crystal & functional & result \\
\hline
⅔ Br + ⅓ Cl on the Si face of 3C-SiC(111) at −2.5% strain & PBEsol & grafting energy E_graft 0.173 eV per site \\
Pd on Rh(100) (substrate temperature 300 K, deposition rate 0.01 ML/s) & VASP (PBE) & energy barrier for adatom migration on a terrace 0.694 eV; step-down diffusion barrier 0.729 eV; log10(island count per cm2) 13.11; uncoated seed fraction at a nominal thickness of 1 ML 27.3 %; proportion of atoms substituted into the seed layer by exchange 0.0 % \\